| Formula | Space group | System | Theory | Result |
|---|---|---|---|---|
| L10 TaIr | - | neutral Ta-site vacancy, 32-atom supercell | r2SCAN+SOC | density of states within about 0.4 eV of the Fermi level 0.702 states/eV per atom |
| TaRuRhGe | I-4m2 | (100) surface, 8.0 Å film | HSE12s+SOC | theoretical band gap 0.00 eV |